Simulation summary

* CoNi$_{3}$(10$\bar{1}$1) slab in No. 166, terminated by a half-occupied layer of Ni over Ni and Co: r2SCAN meta-GGA electron work function 4.70 eV
* Y$_{8}$CoIn$_{3}$(0001) slab in No. 186, terminated by 3 Y over Y: r2SCAN meta-GGA electron work function 2.85 eV
* Ce$_{3}$CI$_{5}$(011) slab in No. 2, terminated by I over I, I, Ce, Ce and CeI, from the bulk band edges: r2SCAN meta-GGA E$_{vac}$ − E$_{VBM}$ 4.03 eV
* Hg2BeTe3 in Cmc21, Co on Hg's site: r2SCAN+rVV10 with HSE06 band edges zero-phonon line for hole capture in charge state -1 0.90 eV, relaxation energy for hole capture in charge state -1 0.16 eV, average vibrational quantum for hole capture by a center of charge -1 17 meV, lower limit of the Huang-Rhys parameter for hole capture at q = -1 9.3, classical activation barrier to radiationless hole capture at a centre of charge -1 0.87 eV, E$_{em}$ (radiative h⁺ capture, initial charge -1) 0.74 eV
* C$_{15}$H$_{12}$Br$_{2}$N$_{2}$O$_{3}$ in No. 9, Cl$_{O}$, 4a (0.22, 0.09, 0.71): r2SCAN+rVV10 with HSE06 band edges number of unpaired electrons per defect of charge +1 0.00, number of unpaired electrons per defect of charge 0 1, number of unpaired electrons per defect of charge -1 0.00
* BaPd2SnBi in P21/m, (100) surface, ending in Pd over BaBi: r2SCAN+rVV10 surface energy per unit area 0.97 J m-2
* BaCuScS$_{3}$(130) slab in No. 63, terminated by Cu over Ba: r2SCAN meta-GGA Δz of surface Cu (positive away from the slab center) -0.45 Å
* graţianite (Bi$_{2}$MnS$_{4}$), (31$\bar{2}$) surface, terminated by S over Bi, S and BiS$_{2}$, from the bulk band edges: HSE06 hybrid DFT E$_{vac}$ − E$_{VBM}$ 5.25 eV